{"formula": "YScAl2O6", "sg": "R3", "xc": "GGA-PBEsol", "ΔH_mix relative to ScAlO3 (R32) and YAlO3 (R32) [meV per atom]": -16.10}